Calculated properties

## BaSe$_3$Si (C2/m, No. 12), As on the Se site (3-fold site), x_As = 4.17%
DFT (PBEsol) results
computed widest gap near the Fermi level: 1.314 eV
computed gap between filled and empty levels: 0.428 eV

## Cs2TaBr6 (Fm-3m), (110) surface, 11.3 Å film
DFT (PBEsol) results
density of states within about 0.2 eV of the Fermi level: 1.151 states/eV per atom

## TaTi$_2$Zn$_6$ (P6/mmm, No. 191), neutral Ta-on-Zn antisite, 27-atom supercell
hybrid DFT (HSE06) results
density of states within about 0.4 eV of the Fermi level: 0.461 states/eV per atom

## M-type GdTaO4 (C2/c), Lu substituting for Gd, 1 in 4
SOGGA results
remark: doubtful: it includes the strain energy of another functional's geometry
substitution energy: 0.15 eV

## Sc4NiCu2Ga (R-3m), neutral Ni-on-Ga antisite, 32-atom cell, from the pure elements
MACE-MPA-0 (machine-learned potential) results
formation energy: 0.40 eV

## InGaAl3P5 (R3m), (11-20) surface, 7.8 Å film
DFT (LDA) results
ionization potential: 5.56 eV

## GdFeO3-type O$_3$VY(001), 7.8 Å thick film
PET-OMat-S (machine-learned potential) results
surface energy: 1.40 J/m2

## Na3AgTe4O14 (C2/m)
DFT (r2SCAN) results
density: 5.519 g/cm³
mean distance to the nearest neighbour: 1.975 Å
lattice constant a: 10.41 Å
lattice constant b: 10.10 Å
lattice constant c: 7.232 Å
β of the conventional cell: 133.9 °